Simulation summary

palladium monoselenide (PdSe) (P4₂/m, #84), Y_Pd center (site 1 of 3), on 1 of 16 sublattice sites by PET-OMAD-S (machine-learned potential) → substitution energy -3.1 eV
wurtz-stannite Ag₂CdSiS₄, Cl_S center (site 1 of 3), on 1 of 16 sublattice sites by PET-OMat-S (machine-learned potential) → substitution energy 0.0 eV